Calculated properties

[r2SCAN+rVV10] scheelite-type YVO4 [I41/a]: ρ = 4.83 g/cm^3, energy relative to competing phases = 8 meV per atom, cohesive energy E_c = 6.77 eV atom⁻¹; vs experiment: YVO4 (I41/amd): density = 4.22 g/cm³ (298 K)
[r2SCAN+rVV10] TlSi2P3 [P-4m2]: ρ = 4.71 g/cm^3, energy relative to competing phases = 120 meV per atom, cohesive energy E_c = 3.82 eV atom⁻¹, electronic density of states at the Fermi level N(E_F) = 0.23 per eV per atom